Calculated properties

BiAsTe3 (space group No. 12) | r²SCAN+D4 | heat of formation: -0.11 eV/atom